Calculations on Y2PdCu3 (No. 26) (no spin) with r²SCAN yield a crystal density of 7.23 g/cm^3, an E_coh of 4.43 eV atom⁻¹ and a density of states at the Fermi energy of 0.714 per eV per atom.
Calculations on LiScGeO4 (No. 62) with G0W0 from r²SCAN yield a bandgap calculated with G0W0 of 6.94 eV.
Calculations on In2Ga4O9 (No. 2) with r²SCAN+rVV10 yield a bulk modulus B0 of 164 GPa.
Calculations on LiRhSi (P4/nmm) with r²SCAN yield a formation energy from the elements of -0.69 eV atom⁻¹.
Calculations on Nd2AlGe6 (No. 12) with r²SCAN (remark: 4f levels left out) yield a theoretical energy gap of 0.00 eV.
Calculations on BaLaAgTe3 (No. 62) with HSE06 yield a hole Fermi surface complexity factor (HSE06) of 0.9, a smallest principal hole effective mass (HSE06) of 0.43 m₀, a HSE06-calculated hole mass mh along the highest-mass direction of 0.70 m₀, a smallest HSE06 direct gap between the top two valence bands near the band edge of 0.02 eV, an assured hole complexity factor calculated with the HSE06 hybrid functional of 0.9 and an assured hole DOS mass mdh calculated with the HSE06 hybrid functional of 0.53 m₀.
Calculations on the (100) facet of Zr4Fe4Si7 (No. 139) with r²SCAN yield an adsorption energy E_ads of H at the r2SCAN level of -1.27 eV, an adsorption energy E_ads of N at the r2SCAN level of -2.70 eV and a r2SCAN adsorption energy of H relative to that of N of 1.44 eV.
Calculations on the (114) facet of SrZnBi2 (No. 139) with r²SCAN+rVV10 yield an electron work function of 3.63 eV.